DFT results

When interstitial F at the Σ3 (111)[1-10] symmetric tilt grain boundary in CsCl-type IrAl (most stable interstitial site, one solute atom per 0.62 nm²) is calculated with DFT-r2SCAN (remark: not checked against measurements), the E_segr vs interstitial solute in bulk IrAl (<0 = bound) is -3.06 eV.